First-principles data

r²SCAN gives CoV$_{3}$ (Pm$\bar{3}$n) a mean Bader charge (V) of 0.54 e and a mean Bader charge (Co) of -1.62 e.